Simulation summary

We ran r2SCAN meta-GGA on a (021)-oriented surface of La5Ge3 (C2/m) and found that its surface energy γ is 0.85 J m-2.
When Al2GaN3 (Cmc2_1) is calculated with HSE06 hybrid DFT, the magnetic moment is 0.00 μ_B/atom.
When LiGeSeS (P2_1) is calculated with r2SCAN+D4, the volume per atom is 23.1 Å3/atom.
We ran a learned potential, on slabs that it relaxed and DFT didn't on PtBa2 (P-3m1) (face: (0 0 1)) and found that its mean surface energy γ of the equilibrium morphology (slabs relaxed by ML force field, not by DFT) is 0.39 J m-2, its surface area share of the dominant form in the equilibrium morphology (slabs relaxed by ML potential, not DFT) is 41 %, its equilibrium morphology flatness from MLFF-optimised slabs without DFT re-optimisation is 2.09, its Wulff shape elongation (MLIP-relaxed slabs, no DFT relaxation) is 1, its sphericity of the equilibrium crystal shape from slabs relaxed with a machine-learning potential rather than DFT is 0.83 and its area fraction of {001} facets in the Wulff shape (MLIP-relaxed slabs, no DFT relaxation) is 41 %.